First-principles data

| compound | space group | system | method | remark | result |
|---|---|---|---|---|---|
| amorphous Ga-Zn oxide (Ga:Zn = 1:1) | - | O atom (neighbours Ga at 1.86 Å (which has 4 O), Ga at 1.88 Å (3 O), Zn at 1.96 Å (4 O); 3.07 Å from the defect) at an O vacancy (charge +1; the missing O was bonded to 2 Ga and 1 Zn; nearest metals Ga at 1.8 Å, Zn at 2.5 Å, Ga at 2.7 Å, Zn at 3.6 Å and Ga at 3.7 Å) | HSE06 on r2SCAN geometries | a learned potential made the glass; this form is never the stable one in HSE06 | net s spin on the atom (in its PAW sphere) 0.008 electrons; net p spin on the atom (in its PAW sphere) 0.052 electrons |
| nickel | Fm3̄m | He hopping between interstitial positions, FM spin configuration | PBEsol on rescaled RPBE geometries | not checked against measurements | migration barrier for diffusion in three dimensions (without zero-point energy) 0.12 eV; migration barrier for diffusion in three dimensions (with zero-point energy from RPBE) 0.11 eV |
| titanium | P6₃/mmc | vacancy-mediated Co diffusion, substitutional on the Ti site, paired with V_Ti | RPBE on r2SCAN geometries | not checked against measurements; a lower path may be missing | migration barrier (within the (001) plane) 0.70 eV; upper bound on the migration barrier (in all three dimensions) 0.71 eV; top of the highest hop in which the guest moves (above the lowest guest-vacancy pair) 0.70 eV |
| one W atom on free-standing pristine monolayer 1H-MoS2 | - | - | rev-vdW-DF2 on r2SCAN+rVV10 geometries | not checked against measurements; assumes that the spin changes freely; a lower state that displaces an atom of the sheet isn't counted | barrier to pass through the sheet from its deepest site 2.98 eV |